First-principles data

| Compound | Space group | System | Method | Remark | Ordinary Hall effect (OHE) coefficient in a weak a-axis magnetic field at 295 K (negative for electrons) [×10⁻¹⁰ m³/C] | Ordinary Hall coefficient R0 at 295 K in a weak field parallel to b (negative for electron-like carriers) [×10⁻¹⁰ m³/C] | low-field ordinary Hall coeff. (295 K, B ∥ c, n-type negative) [×10⁻¹⁰ m³/C] | Ordinary Hall coefficient R0 in the weak-field limit at 295 K, averaged over directions (negative for electron-like carriers) [×10⁻¹⁰ m³/C] |
|---|---|---|---|---|---|---|---|---|
| orthorhombic Pb5Rh4 | Fmmm, orthorhombic | r2SCAN-optimized geometry with lattice parameters a < b < c | r2SCAN + Boltzmann transport with a constant relaxation time | this method missed its lab check on Hall coefficients for a constant mean free path; a component's sign depends on the scattering that is assumed | -0.099 | 2.66 | 2.71 | 1.76 |
| YAu | Cmcm | axes a < c < b | RPBE + Boltzmann transport with electron-phonon scattering | the same calculation in r2SCAN missed its lab check on Hall coefficients for a constant mean free path; the functionals disagree on the Hall coefficient's sign | -4.80 | -0.012 | 5.66 | 0.280 |